Calculated properties

Q: What does PBEsol give for Ga2CuFe (space group #123) (uniaxial strain ∥ [001]: +2.4%)?
A: The orbital part of the moment on the most strongly magnetic element is 0.076 Bohr magnetons, the total energy per atom referenced to zero strain is 1.440 meV/atom and the applied uniaxial stress (σ > 0 for tension) is 1.688 GPa.